Compound  Symmetry  Functional  Result
Pd$_2$AuBi$_2$  No. 127  DFT (r2SCAN)  nearest neighbours (Pd–Bi) 2.83 Å; nearest neighbours (Pd–Au) 2.86 Å
AuSn$_2$Bi  No. 63  r2SCAN+rVV10  nearest neighbours (Au–Sn) 2.78 Å; nearest neighbours (Sn–Bi) 2.97 Å
Pd$_2$PtIn  No. 123  DFT (r2SCAN)  nearest neighbours (Pd–In) 2.82 Å; nearest neighbours (Pd–Pt) 2.82 Å
Sr2LaUS6  P21/c  r2SCAN+rVV10  nearest neighbours (U–S) 2.60 Å; nearest neighbours (La–S) 2.85 Å; nearest neighbours (Sr–S) 2.97 Å
Y$_6$Co$_2$In  No. 71  DFT (r2SCAN)  nearest neighbours (Co–Co) 2.16 Å; nearest neighbours (Y–Co) 2.83 Å; nearest neighbours (Y–In) 3.08 Å
KIn$_5$Te$_8$  No. 12  r2SCAN+rVV10  nearest neighbours (In–Te) 2.74 Å; nearest neighbours (K–Te) 3.49 Å
YMnSi  No. 62  DFT (r2SCAN)  nearest neighbours (Mn–Si) 2.55 Å; nearest neighbours (Y–Si) 2.98 Å
EuSn(PO4)2  C2/m  DFT (r2SCAN)  nearest neighbours (P–O) 1.51 Å; nearest neighbours (Sn–O) 2.00 Å; nearest neighbours (Eu–O) 2.57 Å
Ag$_5$Bi$_2$Br$_{12}$  No. 2  r2SCAN+rVV10  nearest neighbours (Ag–Br) 2.67 Å; nearest neighbours (Bi–Br) 2.85 Å
Ti$_2$AuZn  No. 47  DFT (r2SCAN)  nearest neighbours (Ti–Ti) 2.76 Å; nearest neighbours (Ti–Zn) 2.80 Å; nearest neighbours (Ti–Au) 2.84 Å
K$_4$SmHo$_3$Se$_8$  No. 166  r2SCAN+rVV10  nearest neighbours (Ho–Se) 2.86 Å; nearest neighbours (Sm–Se) 2.91 Å; nearest neighbours (K–Se) 3.23 Å
Ru$_2$TaSi  No. 139  DFT (r2SCAN)  nearest neighbours (Ru–Si) 2.65 Å; nearest neighbours (Ru–Ta) 2.65 Å
C$_{17}$H$_{14}$ClCuN$_5$O$_2$  No. 2  r2SCAN+rVV10  nearest neighbours (O–H) 0.99 Å; nearest neighbours (N–H) 1.01 Å; nearest neighbours (C–H) 1.08 Å; nearest neighbours (C–N) 1.17 Å; nearest neighbours (C–O) 1.25 Å; nearest neighbours (C–C) 1.36 Å
SrBeAsF  No. 129  DFT (r2SCAN)  nearest neighbours (Be–As) 2.36 Å; nearest neighbours (Sr–F) 2.45 Å
arsenopyrite-type RhP$_2$  -  DFT (r2SCAN)  nearest neighbours (P–P) 2.22 Å; nearest neighbours (Rh–P) 2.32 Å
Sr3Ag6Sb5  Pmmn  r2SCAN+rVV10  nearest neighbours (Ag–Sb) 2.72 Å; nearest neighbours (Ag–Ag) 2.84 Å; nearest neighbours (Sr–Sb) 3.40 Å
CrMnNi$_2$  No. 119  DFT (r2SCAN)  nearest neighbours (Cr–Ni) 2.56 Å; nearest neighbours (Mn–Ni) 2.56 Å
YMg2Sn3  Cmmm  DFT (r2SCAN)  nearest neighbours (Mg–Sn) 3.13 Å; nearest neighbours (Y–Sn) 3.19 Å
C$_5$H$_{11}$Cl$_2$O$_3$V  No. 2  r2SCAN+rVV10  nearest neighbours (H–C) 1.09 Å; nearest neighbours (C–O) 1.42 Å; nearest neighbours (V–O) 1.58 Å; nearest neighbours (V–Cl) 2.25 Å
PdPt$_2$Te$_2$  No. 2  DFT (r2SCAN)  nearest neighbours (Pt–Te) 2.58 Å; nearest neighbours (Pd–Te) 2.59 Å
K$_4$AuBi  No. 15  DFT (r2SCAN)  nearest neighbours (Au–Au) 3.27 Å; nearest neighbours (K–Au) 3.35 Å; nearest neighbours (K–Bi) 3.57 Å
MnFePt14  Amm2  DFT (r2SCAN)  nearest neighbours (Fe–Pt) 2.69 Å; nearest neighbours (Mn–Pt) 2.70 Å; nearest neighbours (Pt–Pt) 2.73 Å
Mg3HfNi4  P4/mmm  DFT (r2SCAN)  nearest neighbours (Hf–Ni) 2.64 Å; nearest neighbours (Mg–Ni) 2.64 Å
ZrAu$_2$Zn$_8$  No. 71  DFT (r2SCAN)  nearest neighbours (Zn–Zn) 2.58 Å; nearest neighbours (Au–Zn) 2.67 Å; nearest neighbours (Zr–Zn) 2.77 Å
KZnBi  No. 194  r2SCAN+rVV10  nearest neighbours (Zn–Bi) 2.68 Å; nearest neighbours (K–Zn) 3.75 Å
Hf4MnSb2  I4/mcm  DFT (r2SCAN)  nearest neighbours (Mn–Mn) 2.63 Å; nearest neighbours (Hf–Mn) 2.69 Å; nearest neighbours (Hf–Sb) 2.98 Å
RbGeIBr$_2$  No. 11  r2SCAN+rVV10  nearest neighbours (Ge–Br) 2.49 Å; nearest neighbours (Ge–I) 2.72 Å; nearest neighbours (Rb–Br) 3.45 Å
ScNiCu$_4$  No. 216  DFT (r2SCAN)  nearest neighbours (Cu–Cu) 2.38 Å; nearest neighbours (Ni–Cu) 2.80 Å; nearest neighbours (Sc–Cu) 2.81 Å
MnPt$_2$Cu  No. 123  DFT (r2SCAN)  nearest neighbours (Mn–Pt) 2.68 Å; nearest neighbours (Pt–Cu) 2.68 Å
KTlHgF6  P312  DFT (r2SCAN)  nearest neighbours (Tl–F) 2.18 Å; nearest neighbours (Hg–F) 2.31 Å; nearest neighbours (K–F) 2.67 Å
KNa$_2$SbSe$_4$  No. 121  r2SCAN+rVV10  nearest neighbours (Sb–Se) 2.49 Å; nearest neighbours (Na–Se) 2.85 Å; nearest neighbours (K–Se) 3.51 Å
Mg$_7$Ag$_3$  No. 12  DFT (r2SCAN)  nearest neighbours (Mg–Ag) 2.76 Å